DFT results

Crystal  Symmetry  Method  Result
TiPSe  Immm  r2SCAN meta-GGA  formation energy -1.05 eV per atom
FrCaAsO4  P21/m  r²SCAN+SOC  r2SCAN gap with the coupling 4.46 eV